tetragonal BaTeSe$_2$ in P4mm by PBEsol -> electronic density of states near the Fermi level (within about 0.4 eV) 0.221 states/eV per atom
tetragonal SrMgAg in P4/nmm by PBEsol -> heat of formation -0.23 eV/atom